compound, system, theory, remark, charge state stable throughout the band gap of Si0.75Ge0.25 [e]
an O vacancy near the interface of SiO2 on Si0.75Ge0.25(110) strained to Si, "3.5 Å into the amorphous SiO2 from interface 1, at a site bonded to 2 Si", r²SCAN, one site in one model; shallow levels aren't counted, 0.00